Calculated properties

compound & symmetry & case & functional & remark & result & experiment \\
\hline
Sc3In3Ga2N8 & P2/m & Si substituting for Ga (site 2 of 2), 1 in 4 & r2SCAN+D3(BJ)-ATM & - & calculated width of the largest electronic gap close to EF 1.190 eV; calculated ε(lowest unoccupied) − ε(highest occupied) 0.000 eV & - \\
Ni₄Ru₃Mo & Cm & - & PBEsol & - & electronic DOS in a window of about ±0.4 eV centered on the Fermi energy 1.268 states/eV per atom & - \\
HoOH & F-43m & (110) surface, 3.7 Å film & PBEsol+SOC & - & surface formation energy 0.94 J/m² & - \\
SnCa₂Te₃ & P3̄m1 & (112̄0) slab, d_slab = 11.1 Å & TASK & - & CBM depth below vacuum 2.35 eV & - \\
Ti₆BSb₂ & P6̄2m & - & PBEsol & - & mean atomic volume 16.2 Å³/atom & - \\
GaAu₂Y₃ & P4/mmm & neutral Y interstitial (Yᵢ), 24-atom cell, chemical potentials of the pure elements & HSE06 & doubtful: it includes the strain energy of another functional's geometry & formation energy E_f 4.29 eV & - \\
barium iridium trioxide & P6₃mc & - & HSE06 & doubtful: it includes the strain energy of another functional's geometry & formation energy per atom -1.63 eV atom⁻¹ & - \\
NiPt₅Fe₆ & Immm & (001) slab, d_slab = 11.2 Å & PET-OMat-S (machine-learned potential) & - & surface formation energy 2.12 J/m² & - \\
Ni₄ScMg & F4̄3m & neutral Mg vacancy (VMg), 24-atom cell, chemical potentials of the pure elements & LDA & doubtful: it includes the strain energy of another functional's geometry & formation energy E_f 2.29 eV & - \\
Al₃BAs₃P & Cm & - & r2SCAN & - & electron effective mass 0.38 m0 & - \\
tantalum carbosulfide & - & neutral S vacancy (VS) in a sheet, 35-atom cell, chemical potentials of the pure elements & r2SCAN & - & formation energy E_f 2.33 eV & - \\
PtRh₂ & I4/mmm & (100) slab, d_slab = 9.5 Å & PET-OMAD-S (machine-learned potential) & - & surface formation energy 2.53 J/m² & - \\
InAl₇Cu₂Ag₄ & Cm & intermediate defect pair & r2SCAN+SOC & doubtful: it includes the strain energy of another functional's geometry & pair binding energy (negative = bound) 0.065 eV & - \\
AlIn₂BSb₄ & Pmm2 & In-site Ga (GaIn), substitution level 1/8 & r2SCAN & - & unit-cell edge length a 4.283 Å; b-axis length 8.609 Å; unit-cell edge length c 6.204 Å; average bond length at the dopant site (4 nearest neighbors) 2.654 Å; relative change in mean atomic volume -1.317 % & - \\
MgZnO2 & Cmmm & F substituting for O (site 3 of 4), 1 in 12 & HSE06 & - & calculated width of the largest electronic gap close to EF 2.712 eV; calculated ε(lowest unoccupied) − ε(highest occupied) 0.000 eV & Mg0.5Zn0.5O (alloy): band gap = 4.5 eV (film, metastable solid solution) \\
Mo₃TiSi₂C₆ & P3m1 & Ti-site Nb (NbTi), substitution level 1/4 & r2SCAN+SOC & - & ΔE_sub 0.91 eV & - \\